PBEsol run on diffusion of the pair of substitutional C and a vacancy on N sites along the Σ13 (510)[001] symmetric tilt grain boundary in rock-salt TiN (remark: not checked against measurements) finished: segregation energy referenced to the identical defect in bulk TiN (negative values favor segregation) = -0.16 eV